First-principles data

When a (010)-oriented film of Sr2CuGe2 (about 9 Å thick (on the ordered crystal's own axes)) is calculated with r²SCAN, the N(E) within ~0.2 eV of EF is 0.576 states/eV per atom.

We ran HSE06 on the (101) surface plane of Ti5Ru4Zn [P4/mmm] (9.0 Å film) and found that its N(E) within ~0.2 eV of EF is 0.303 states/eV per atom.

We ran r²SCAN on a (10-10) film of Mg3Sc3Pd2Au (about 12 Å thick (on the ordered crystal's own axes), with Ca for the outermost Mg) and found that its N(E) within ~0.2 eV of EF is 0.796 states/eV per atom.

When the (100) surface plane of TaV5C4 [C2/m] (18.4 Å film) is calculated with HSE06, the N(E) within ~0.2 eV of EF is 0.427 states/eV per atom.